First-principles data

DFT (r2SCAN) gives the neutral point defect Vac(Sn) in tetragonal BiSn₂Pt₉ (space group P4/mmm, #123) (24-atom cell) an average outward movement of the atoms coordinating the defect site of -0.057 angstrom and a largest host-atom relaxation distance of 0.186 angstrom.
r²SCAN+D3(BJ) gives orthorhombic MoNbS₂Se₂ (space group Pmm2, #25) a lattice parameter a of 3.321 angstrom, a lattice constant b of 12.51 angstrom and a unit-cell edge length c of 5.748 angstrom.
DFT (PBEsol) gives a neutral Si vacancy (9-fold site) in MgRh6Si4 (space group P-6m2) (33-atom cell) a near-Fermi-level density of states (DOS, window half-width ≈ 0.4 eV) of 0.539 states/eV per atom.
r²SCAN+D4 gives monoclinic Ga₃InSe₄ (space group P2/m, #10) a CBM effective mass of 0.15 m_e.
HISS gives the tetragonal Sn₂MoO₆(001) surface (space group P4₂/mnm, #136) (4.9 Å film) a net magnetization of 0.0 μB/atom.
DFT (r2SCAN) gives the neutral point defect Vac(W) (6-fold site) in trigonal AlWTa₂C₂ (space group P3m1, #156) (48-atom cell) a near-Fermi-level density of states (DOS, window half-width ≈ 0.4 eV) of 0.258 states/eV per atom.
DFT (r2SCAN) predicts that the point defect Pb(Sr) in tetragonal PdSrF₄ (space group I4/mcm, #140) (1 in 4) has a substitution energy of 5.0 eV.
MS-B86bl gives the tetragonal AgPdSrAs₂(100) surface (space group P4/nmm, #129) (4.4 Å film) (remark: doubtful: it includes the strain energy of another functional's geometry) a surface energy per unit area of 0.7 J m⁻².
r²SCAN+rVV10 gives the monoclinic AgPtO₂(110) surface (space group C2/m, #12) (8.8 Å film) a theoretical energy gap of 0.0 eV.
DFT (PBEsol) predicts that the neutral point defect Vac(Pt) in tetragonal PtRh₂LaB (space group P4/mmm, #123) (30-atom cell, from the pure elements) has a formation enthalpy of 1.2 eV.
hybrid DFT (HSE06) predicts that the orthorhombic Ga₂IrO₆(010) surface (space group Pnnm, #58) (10.3 Å film) has a WF of 7.5 eV.
rev-vdW-DF2 predicts that the rhombohedral YSiO(11-20) surface (space group R-3m, #166) (7.5 Å film) (remark: doubtful: the gap is so narrow that the bands may be crossed or inverted) has a theoretical energy gap of 0.1 eV.